crystal	symmetry	case	theory	remark	result	measured
M-O4TaY	-	Cr on the Y site, 1 out of 4	PBEsol	-	net spin magnetization integrated over the cell 3 Bohr magnetons; maximum site-projected spin moment 2.785 Bohr magnetons	-
La2Zn2Zr3	R3m	-	MACE-MPA-0 (machine-learned potential)	-	elastic stiffness coefficient c44 17.25 GPa; VRH Poisson's ratio 0.326; longitudinal sound velocity vl (polycrystalline) 3.589 km s⁻¹; isotropic aggregate VS 1.825 km s⁻¹; Debye temperature ΘD from the average sound velocity 209.5 K	-
IKO3	Pmn21	-	HSE06	-	calculated Eg 3.49 eV	IKO3 (P1): optical gap 4.02 eV (single crystal, 298 K, optical absorption edge)
InNb6Ru	Pm-3	Au on the Ru site, 1 out of 4	PBEsol	-	substitution energy 0.31 eV	-
Al4CdP4S	Cm	-	MS0	-	median optical excitation energy 5.706 eV	-
Hf2Co2Zn	-	(010) film, about 10 Å thick (on the ordered crystal's own axes), with Ni for the outermost Co	HSE06	-	WF 3.85 eV	-
GaPt6Ta	P4/mmm	neutral Ta vacancy defect, 32-atom host supercell	r²SCAN	-	N(E) within ~0.4 eV of EF 0.506 states/eV per atom	-
ScTe	P4/nmm	-	r2SCAN+SOC	doubtful: it includes the strain energy of another functional's geometry	formation enthalpy -1.29 eV/atom	-
In3Ga2As5	C2	-	r2SCAN+D3(BJ)-ATM	-	calculated largest energy gap near the Fermi level 0.358 eV; calculated HOMO-LUMO gap 0.358 eV	-
Pt5Ni3Si8	Pm	neutral Si vacancy (site 6 of 8), 32-atom cell, from the pure elements	PET-OMAD-S (machine-learned potential)	-	ΔEf 1.18 eV	-
Al2GaIn4N7	Cm	Hg on the In site (site 1 of 4), 1 out of 8	HSE06	-	calculated HOMO-LUMO gap 0.000 eV	-
Ir4Pd5	I4/mmm	-	HSE06	-	V/N 14.3 A^3/atom	-
Bi3SbTe2 (0 1 0) surface	C2/c	13.9 Å thick film	r²SCAN	-	N(E) within ~0.2 eV of EF 0.490 states/eV per atom	-
Ca3Sn5GeP6	Cm	-	PET-OMat-S (machine-learned potential)	doubtful: it includes the strain energy of another functional's geometry	formation enthalpy -0.52 eV/atom	-
C8La	P6/mmm	-	PBEsol	-	elastic stiffness coefficient c33 209.0 GPa; elastic stiffness coefficient c44 20.34 GPa; VRH Poisson's ratio 0.263	-
Al3As6BIn2	Cm	neutral Al vacancy defect (site 1 of 3), relative to the pure elements, supercell of 36 atoms	r²SCAN	-	ΔEf 3.94 eV	-